First-principles data

formula  system  method  remark  result
reaction SiCl3OC(CH3)(CHC(CH3)(O))* → SiCl2OC(CH3)(CHC(CH3)(O))* + Cl* on Ni/Si-terminated NiSi(010) (axes b < a < c)  -  harmonic transition-state theory on RPBE//rev-vdW-DF2  may include a sideways shift of the top layer, which this method favours  log10 of the backward rate constant in s⁻¹ (300 °C, per site at unit coverages) -5.0; log10 of the reaction probability per collision from the gas (300 °C) -10.1
reaction SiH3CH3* → CH3* + SiH3* on Ru/Si-terminated CsCl-type RuSi(110) precovered with 6.2 CO per nm²  0.97 nm² cell  harmonic transition-state theory on RPBE//rev-vdW-DF2  the surface itself rearranges  log10 of the backward rate constant in s⁻¹ (300 °C, per site at unit coverages) 0.4; log10 of the reaction probability per collision from the gas (300 °C, if the layer doesn't block it) -20.1
Al(CH3)2F* dissociation into Al(CH3)F* and CH3* on Rh(100)  -  harmonic transition-state theory on optB88-vdW//rev-vdW-DF2  the same calculation in rev-vdW-DF2 missed its lab check on barriers; no saddle, as the path falls straight to the products; a reactant or product has no intact minimum  log10 of the backward rate constant in s⁻¹ (300 °C, per site at unit coverages) 4.5
reaction Ru(chd)(CO)3* + O* → Ru(cyclo[CH2CHCHCHCHCH])(CO)3* + OH* on Ru(10-11)  chd: 1,3-cyclohexadiene  harmonic transition-state theory on rev-vdW-DF2  this method missed its lab check on barriers; an adsorbate's ring lies on the surface, and has nearly left its metal; a lower path, on which other bonds change too, may exist  log10 of the backward rate constant in s⁻¹ (300 °C, per site at unit coverages) -2.3
elementary step SiH2Cl2(ads) → SiH2Cl(ads) + Cl(ads) on Ni-terminated δ-Ni2Si(100) (cell axes b < a < c) at Ni precoverage of 22.9 nm⁻²  1.05 nm² cell  harmonic transition-state theory on r2SCAN+rVV10//rev-vdW-DF2  the same calculation in rev-vdW-DF2 missed its lab check on clean surfaces' barriers; may include the slab's own magnetism; the path may rise further; only an estimate, as no saddle converged; further bonds break past the saddle  log10 of the backward rate constant in s⁻¹ (300 °C, per site at unit coverages) -8.9; log10 of the reaction probability per collision from the gas (300 °C) 0.0
dissociation of SiH3I* into SiH3* and I* on the Si-terminated HfSi(210) surface (lattice parameters b < c < a)  -  harmonic transition-state theory on optB88-vdW//rev-vdW-DF2  the same calculation in rev-vdW-DF2 missed its lab check on barriers; it probably has a faster way to split; no saddle was found on the path  log10 of the backward rate constant in s⁻¹ (300 °C, per site at unit coverages) 11.0; log10 of the reaction probability per collision from the gas (300 °C) 0.0
the reaction Ir(MeCp)(cod)* + O* → Ir(cyclo[CH2CH2CHCHCH2CHCHCH])(MeCp)* + OH* on Ir(100)  cod: 1,5-cyclooctadiene  harmonic transition-state theory on optB88-vdW//rev-vdW-DF2  the same calculation in rev-vdW-DF2 missed its lab check on barriers; an adsorbate's ring lies on the surface, and has nearly left its metal; close to its periodic image, so may depend on the cell's size  log10 of the backward rate constant in s⁻¹ (300 °C, per site at unit coverages) -22.1
the reaction SiH2I2* → SiHI2* + H* on Co/Si-terminated CoSi(100) precovered with 1.3 iPr-amd per nm²  1.56 nm² cell, iPr-amd: N,N'-diisopropylacetamidinate  harmonic transition-state theory on r2SCAN+rVV10//rev-vdW-DF2  the same calculation in rev-vdW-DF2 missed its lab check on clean surfaces' barriers; a bond is so stretched that an adsorbate may be little more than its pieces; the slab's lower magnetic state isn't used  log10 of the backward rate constant in s⁻¹ (300 °C, per site at unit coverages) 5.5